{"formula": "Cd4HgTe5", "sg": "#160", "xc": "HSE06 with spin-orbit coupling", "SOC-included electronic gap at the HSE06 level [eV]": 0.72, "E_inv (HSE06, negative for inverted bands) [eV]": 0.72}
{"formula": "Bi2O2Te", "sg": "#139", "xc": "HSE06 with spin-orbit coupling", "SOC-included electronic gap at the HSE06 level [eV]": 0.06, "E_inv (HSE06, negative for inverted bands) [eV]": 0.85}
{"formula": "Bi2CuKS4", "sg": "#36", "xc": "HSE06 with spin-orbit coupling", "SOC-included electronic gap at the HSE06 level [eV]": 0.77}
{"formula": "rock-salt SnTe", "xc": "HSE06 with spin-orbit coupling", "SOC-included electronic gap at the HSE06 level [eV]": 0.07, "E_inv (HSE06, negative for inverted bands) [eV]": -0.07}